DFT results

r2SCAN, from the optical spectrum run on cubic Ga5MgO8 [P4332, cubic] finished: Drude plasma frequency = 2.91 eV